Calculated properties

MgTiRh$_{4}$Zn$_{2}$ (space group I$\bar{4}$m2) by PET-OMat-S (machine-learned potential) -> formation energy from the elements -0.6 eV/atom
Fe$_{5}$Si (space group P$\bar{6}$2m), ε$_{biax}$ = +1% in the (0001) plane by DFT-r2SCAN (remark: doubtful) -> mean atomic volume 12 Å^3/atom